DFT results

With r2SCAN+rVV10, we obtain for Au1 Bi1 La1 (space group P6₃/mmc, No. 194) a shear modulus of 32.1 GPa, a Young's modulus of 82.9 GPa, a Poisson ratio of 0.29, a density of 10.7 g/cm³, a hydrostatic bulk modulus of 64.0 GPa and a universal anisotropy index of 0.46. With r²SCAN, we obtain for Ag3 Ga1 La1 (space group Cmcm, No. 63) a plasma frequency of 3.94 eV, a rms Fermi velocity of 5.06 ×10⁵ m/s, a resistivity times mean free path of 17.2 ×10⁻¹⁶ Ω m², a lowest plasma frequency of 3.65 eV, a highest plasma frequency of 4.26 eV and a resistivity times mean free path along best axis of 15.1 ×10⁻¹⁶ Ω m². With r²SCAN, we obtain for Gd(SH)3 (space group P63/m) a volume of 16 Å³ per atom. Calculations on the 119Sn Mössbauer parameters of Ag2 Ba8 Sn1 (space group P1, No. 1) with r²SCAN yield an isomer shift against CaSnO3 or SnO2 (Sn) of 1.98 mm/s, a quadrupole splitting (Sn) of 0.52 mm/s, a field gradient Vzz (Sn) of -6.24 ×10²¹ V/m² and a field gradient's asymmetry (Sn) of 0.13. Calculations on Mo2 Se6 W1 (space group P-6m2, No. 187) with r2SCAN+rVV10 shifted to the HSE06 gap yield a refractive index at 589 nm (across c) of 4.63 and a refractive index at 589 nm (along c) of 3.25. With r²SCAN, we obtain for Au4 In5 Sr1 (space group C2/m, No. 12) a nearest neighbours (Au–In) of 2.71 Å and a nearest neighbours (Sr–Au) of 3.23 Å. With r²SCAN, we obtain for B2 Co1 Nb1 Ni1 (space group I-4m2, No. 119) an interband ε2 (3 eV) of 12 and an interband ε2 (5 eV) of 11. With r²SCAN, we obtain for Fe2 Pt9 W1 (space group P4/mmm, No. 123) a shear modulus of 100 GPa, a Young's modulus of 266 GPa, a Poisson ratio of 0.33, a density of 19.1 g/cm³, a hydrostatic bulk modulus of 256 GPa and a universal anisotropy index of 0.40.